{"compound": "tantalum monoboride (TaB)", "space_group": "Fm-3m", "system": "neutral oxygen interstitial, Ta-rich environment, 32 atoms per supercell", "method": "r²SCAN", "E_f [eV]": 1.4}
{"compound": "ScF3", "space_group": "Pm-3m", "system": "neutral H interstitial, 32-atom cell, Sc-rich", "method": "MACE-MPA-0 (machine-learned potential)", "E_f [eV]": 2.4}
{"compound": "Li4MgHg2Ge", "space_group": "R3m", "system": "neutral vacant lithium site (next to 3 Ge, 4 Hg, 4 Li and 3 Mg), 32-atom host supercell, chemical potentials taken from the elemental phases", "method": "PBEsol", "E_f [eV]": 1.0}
{"compound": "Mg5ZnO6", "space_group": "Cm", "system": "neutral Mg vacancy (site 5 of 5), 36-atom cell, from the pure elements", "method": "LDA", "remark": "doubtful: it includes the strain energy of another functional's geometry", "E_f [eV]": 8.3}
{"compound": "Hg2ZnTe3", "space_group": "C2", "system": "neutral oxygen interstitial, 24-atom host supercell, chemical potentials taken from the elemental phases", "method": "r²SCAN", "E_f [eV]": -1.0}
{"compound": "PbZr3O4F6", "space_group": "Fm-3m", "system": "neutral oxygen self-interstitial, 28-atom host supercell, chemical potentials taken from the elemental phases", "method": "PBE", "remark": "doubtful: it includes the strain energy of another functional's geometry", "E_f [eV]": 2.9}
{"compound": "TiGeO4", "space_group": "P-42_1m", "system": "neutral oxygen self-interstitial, 24-atom host supercell, chemical potentials taken from the elemental phases", "method": "RPBE", "remark": "doubtful: it includes the strain energy of another functional's geometry", "E_f [eV]": 2.7}
{"compound": "Pb2ScTaO6", "space_group": "Amm2", "system": "neutral Sc interstitial, 30-atom cell, from the pure elements", "method": "BLYP", "remark": "doubtful: it includes the strain energy of another functional's geometry", "E_f [eV]": 1.4}
{"compound": "AuAgTe4", "space_group": "P2/c", "system": "neutral tellurium self-interstitial, 24-atom host supercell, chemical potentials taken from the elemental phases", "method": "r²SCAN", "E_f [eV]": 1.8}
{"compound": "MoSi2-type Hf2Cu", "system": "neutral hafnium-on-copper antisite, Cu-rich chemical potentials, 27 atoms per supercell, biaxial ε∥ = -1% in (001)", "method": "PET-OMat-S (machine-learned potential)", "E_f [eV]": 2.4}
{"compound": "Cu6SeS5", "space_group": "P3m1", "system": "neutral Cu vacancy (site 1 of 6), 36-atom cell, from the pure elements", "method": "MACE-MPA-0 (machine-learned potential)", "E_f [eV]": 0.5}
{"compound": "Ga4Se3S", "space_group": "P3m1", "system": "neutral S interstitial, under -2.4% of biaxial strain in the (0001) plane, 32-atom cell, from the pure elements", "method": "r²SCAN+rVV10", "remark": "doubtful: it includes the strain energy of another functional's geometry", "E_f [eV]": 1.8}
{"compound": "ordered InP0.25Sb0.75", "space_group": "Pmm2", "system": "neutral vacant antimony site (site 2 of 2), 32-atom host supercell, chemical potentials taken from the elemental phases", "method": "LAK", "remark": "doubtful: it includes the strain energy of another functional's geometry", "E_f [eV]": 2.2}
{"compound": "PtInAl", "space_group": "F-43m", "system": "neutral vacant platinum site, 24-atom host supercell, chemical potentials taken from the elemental phases", "method": "PBEsol", "E_f [eV]": 2.2}
{"compound": "Mg6GaSb", "space_group": "Pmm2", "system": "neutral Mg-on-Sb antisite, 32-atom cell, from the pure elements", "method": "optB88-vdW", "remark": "doubtful: it includes the strain energy of another functional's geometry", "E_f [eV]": 0.4}
{"compound": "ordered MoSe1.5Te0.5", "space_group": "P3m1", "system": "neutral selenium-on-tellurium antisite, 24-atom host supercell, chemical potentials taken from the elemental phases", "method": "MACE-MPA-0 (machine-learned potential)", "remark": "doubtful: it includes the strain energy of another functional's geometry", "E_f [eV]": -0.8}
{"compound": "ordered Mo0.5W0.5S2", "space_group": "P-6m2", "system": "neutral vacant sulfur site (next to 3 Mo), +1.6% biaxial (0001) strain, 24-atom supercell, elemental reference states", "method": "rev-vdW-DF2", "E_f [eV]": 3.4}
{"compound": "ordered Mg0.5Zn0.5O", "space_group": "R-3m", "system": "neutral magnesium-on-zinc antisite, 28-atom host supercell, chemical potentials taken from the elemental phases", "method": "PBE", "E_f [eV]": -2.9}
{"compound": "Hf4CN3", "space_group": "R-3m", "system": "neutral vacant nitrogen site (site 1 of 2), 32-atom host supercell, chemical potentials taken from the elemental phases", "method": "PET-OMAD-S (machine-learned potential)", "E_f [eV]": 3.6}
{"compound": "ordered Hf0.25Ti0.75O2", "space_group": "P2", "system": "neutral lithium interstitial, 24-atom host supercell, chemical potentials taken from the elemental phases", "method": "PBE", "E_f [eV]": -0.7}
{"compound": "Ru2CoNi3Al6", "space_group": "Cmmm", "system": "neutral carbon interstitial, 36-atom host supercell, chemical potentials taken from the elemental phases", "method": "PET-OMat-S (machine-learned potential)", "E_f [eV]": 2.6}
{"compound": "ordered Mg0.5Zn0.5Se", "space_group": "P3m1", "system": "neutral vacant magnesium site (site 2 of 3), 36-atom host supercell, chemical potentials taken from the elemental phases", "method": "vdW-DF", "remark": "doubtful: it includes the strain energy of another functional's geometry", "E_f [eV]": 4.8}
{"compound": "MnSb2Se4", "space_group": "P-1", "system": "neutral antimony self-interstitial, 28-atom host supercell, chemical potentials taken from the elemental phases", "method": "PET-OMat-S (machine-learned potential)", "remark": "not the ground state; doubtful: it includes the strain energy of another functional's geometry", "E_f [eV]": 1.5}
{"compound": "paraelectric SbSI", "space_group": "Pnma", "system": "neutral S vacancy, 24-atom cell, from the pure elements", "method": "r²SCAN+rVV10", "remark": "doubtful: it includes the strain energy of another functional's geometry", "E_f [eV]": 1.6}